DFT results

PBE predicts that SiO2 (C2/c) has a lattice parameter a of 8.960 Å, a b-axis lattice constant of 5.019 Å, a cell parameter along the c axis of 8.950 Å, a theoretical density of 2.134 g/cm3, a mean NN distance of 1.620 Å and a β angle of the conventional unit cell of 111.7 deg. In experiments on SiO2 (hexagonal quartz-like), the density is 2.65 g/cm³.